When the hafnium–vacancy complex (Hf_{Al}–V_{La}) in rhombohedral lanthanum aluminate (most stable configuration of each charge state) is calculated with hybrid DFT (HSE06) (remark: rough, as the host's stress is far from linear; not checked against measurements), the relaxation volume in charge state -2 with the Fermi level at the valence band maximum is 13.9 Å³, the V_rel (q = -2, EF = CBM) is 16.8 Å³, the sensitivity of the defect formation energy to biaxial tensile strain in the (001) plane, charge state -2, electron chemical potential at the VBM is -224 meV/%, the lowest slope of formation energy vs. tensile strain among defect orientations, uniaxial stress along [100], charge -2, Fermi level at the valence band maximum is -88 meV/% and the maximum strain derivative of the defect formation energy over orientations, uniaxial tension along [100], charge state -2, Fermi level at the VBM is -19 meV/%.
We ran DFT (r2SCAN) on a boron interstitial defect (Bᵢ) in trimolybdenum silicide (Mo₃Si) in Pm-3n, no. 223 (energetically preferred site, B with 1 Si and 4 Mo neighbors, B₂H₆ as the B source, H₂ released) (remark: not checked against measurements) and found that its E_sol (no ZPE) is 3.57 eV and its E_sol (with ZPE) is 3.24 eV.